DFT results

r2SCAN, harmonic run on Ca4PtO6 in R-3c, element: Ca finished: 1D u_rms(Ca) at 298 K (r2SCAN) = 0.081 Å